When Sc4Li2Al3Ga in Amm2, #38 is calculated with PBEsol, the B0 is 62 GPa.
We ran PBEsol+D3 on Sr3AsSb in Pmmn, #59 and found that its B0 is 38 GPa.
We ran HSE06 on TiNb3 in P4/mmm, #123 and found that its B0 is 165 GPa.
When InAl3N2P2 in P3m1, #156 is calculated with PET-MAD-S 1.6 (machine-learned potential), the B0 is 105 GPa.
When Ni5Al in P-62m, #189 is calculated with EAM (force field), the B0 is 166 GPa.
When ZrGeSeTe3 in Cmc2_1, #36 is calculated with PET-MAD-S 1.6+D3(BJ) (machine-learned potential), the B0 is 23 GPa.
When CrIr5 in P-62m is calculated with SevenNet-l3i5 (machine-learned potential), the B0 is 328 GPa.
When ZrTi4Mn in C2/m, #12 is calculated with SevenNet-l3i5 (machine-learned potential) (remark: doubtful: it relaxed to a cell whose proportions differ from the given one's by over 8%), the B0 is 119 GPa.
We ran PET-OMat-S (machine-learned potential) on Na2SnI4 in Cmmm and found that its B0 is 11 GPa.
When Y2SSeH2 in P-3m1 is calculated with PBEsol, the B0 is 94 GPa.
When Ba4In3GaBi4 in P3m1, #156 is calculated with PET-MAD-S 1.6 (machine-learned potential), the B0 is 33 GPa.
We ran SevenNet-l3i5 (machine-learned potential) on Hf6GaBi2 in P-62m, #189 (remark: doubtful: it relaxed to a cell whose proportions differ from the given one's by over 8%) and found that its B0 is 96 GPa.
We ran PET-OMat-S (machine-learned potential) on Hf5Fe4Al in P4/mmm, #123 and found that its B0 is 143 GPa.
We ran EAM (force field) on Co2AgCu in R-3m, #166 and found that its B0 is 141 GPa.
When MnPd5 in C2/m, #12 is calculated with r²SCAN (remark: not the ground state), the B0 is 169 GPa.
When HfZrNb2N4 in C2/m is calculated with PBEsol, the B0 is 296 GPa.